DFT results

intermetallic Mn2Fe2PtNi11 [P2/m], Co incorporated on the Fe sublattice, substitution level 1/4 by DFT (PBEsol) → electronic density of states near the Fermi level (within about 0.4 eV) 0.982 states/eV per atom, spin polarisation in the vicinity of the Fermi level -26.85 %, total magnetic moment per cell 38.18 μ_B, maximum spin magnetic moment on a single atom 3.257 μ_B
silver zinc gallium telluride AgZnGaTe3 [Cm], (010) facet, 8.7 Å thick film by HSE12 → calculated minimum direct band gap 2.441 eV
intermetallic Sc4RuPd3 [P4/mmm], (110) facet, 6.8 Å thick film by DFT (r2SCAN) → surface formation energy 1.57 J m⁻²
Nb2CrRuN2 [P4mm], (110) surface, 8.5 Å film by WC (remark: doubtful: it includes the strain energy of another functional's geometry) → surface formation energy 2.07 J m⁻²
hcp Fe [P6_3/mmc], Ga at a substitutional site, substitution level 1/36 by PBEsol+DMFT → largest paramagnetic-state d-shell local moment at long times 1.701 μ_B, largest instantaneous d-electron local moment 2.375 μ_B
Li8Pb3 [C2/m] by DFT (r2SCAN) → calculated bandgap energy 0.00 eV
intermetallic SrAuBi2 [P4/nmm], (100) facet, 4.7 Å thick film by r²SCAN+SOC → calculated bandgap energy 0.00 eV
ordered In0.375Al0.625N [Cm], Mg incorporated on the Al sublattice (site 4 of 5), substitution level 1/10 by RS-DDH (remark: doubtful) → total magnetic moment per cell 1 μ_B
wolframite-type InVO4 [P2/c], As incorporated on the O sublattice (2-fold site), substitution level 1/16 by hybrid DFT (HSE06) → substitution energy E_sub 3.35 eV
PdCd [P4/mmm], neutral Cd vacancy, 32-atom cell by hybrid DFT (HSE06) → electronic density of states near the Fermi level (within about 0.4 eV) 0.204 states/eV per atom
intermetallic Sc4IrCo2 [R-3m], (10-11) facet, 11.2 Å thick film by hybrid DFT (HSE06) → electronic density of states near the Fermi level (within about 0.2 eV) 0.577 states/eV per atom
lanthanum zinc nitride LaZn3N3 [P6_3/mmc], neutral N vacancy (3-fold site), 42-atom simulation cell, with respect to the elemental phases by SevenNet-0 (machine-learned potential) → E_f 1.60 eV
intermetallic CoNiCu3Al5 [P4mm], Ga incorporated on the Al sublattice (site 5 of 5), substitution level 1/20 by DFT (r2SCAN) → substitution energy E_sub 0.59 eV
strontium iron tantalum oxide Sr2FeTaO6, (010) thin film, t ≈ 11 Å, outermost O atoms replaced with S by hybrid DFT (HSE06) (remark: doubtful: the result may owe much to the strain of another method's geometry) → CBM depth below vacuum 6.12 eV
zirconium tantalum niobium nitride Zr2TaNb3N2 [Imma] by DFT (r2SCAN) → D_calc 9.041 g/cm3, average nearest-neighbor distance ⟨dNN⟩ 2.312 angstrom, a-axis length 4.690 angstrom, b-axis length 4.693 angstrom, c lattice constant 22.37 angstrom, mean nearest-neighbor distance dNN(Nb) 2.580 angstrom
InSiS3, neutral Si on the In site in a sheet, periodic cell with 30 atoms by DFT (r2SCAN) (remark: doubtful) → CBM depth below vacuum 4.67 eV
Zr2NbCN2 [I4/mmm] by optB88-vdW → electronic density of states near the Fermi level (within about 0.4 eV) 0.316 states/eV per atom
intermetallic Co3OsGa [Cm] by DFT (PBEsol) → average distance between Os and its 12 nearest neighbours 2.529 angstrom, average distance between Co and its 12 nearest neighbours 2.528 angstrom
MgZn3SSe3 [Cm], (010) facet, 8.0 Å thick film by DFT (PBEsol) → surface formation energy 0.41 J m⁻²
ordered AlP0.75As0.25 [Pmm2] by HISS → calculated largest gap near EF 2.342 eV, calculated HOMO-LUMO gap 2.342 eV
nickel zirconium germanide Ni2Zr3Ge4 [C2/m], neutral Zr vacancy (8-fold site), 27-atom simulation cell, with respect to the elemental phases by mBEEF (remark: doubtful: it includes the strain energy of another functional's geometry) → E_f 2.73 eV
intermetallic MoNi5 [Cmmm], (100) facet, 5.3 Å thick film by DFT (PBEsol) → electronic density of states near the Fermi level (within about 0.2 eV) 1.351 states/eV per atom
TiMoSe4 [Cm], neutral Mo-on-Ti antisite, 36-atom cell by HSE12s → electronic density of states near the Fermi level (within about 0.4 eV) 0.341 states/eV per atom
montebrasite (LiHAlPO5), neutral Al vacancy (site 2 of 2), periodic cell with 36 atoms by DFT (LDA) (remark: doubtful: differences from other cells or methods may come from unequal k-meshes, smearings or other settings) → maximum spin magnetic moment on a single atom 0.375 μ_B